Simulation summary

Compound; Symmetry; System; Theory; E_surf [J/m2]
(411)-oriented Nb3Ni6Al2 surface; Im-3m, #229; NM calculation; r²SCAN; 2.5
sodium tellurate (Na2TeO4); Pbam, #55; (111) surface plane; r²SCAN; 0.6